First-principles data

Sc2GaAlO6 in Cm, +3.6% biaxial strain in the (100) plane | PBEsol | effective mass of electrons 0.44 m_e
CaTi₂GeO₆ in Fm3̄m | PBEsol | effective mass of electrons 0.55 m_e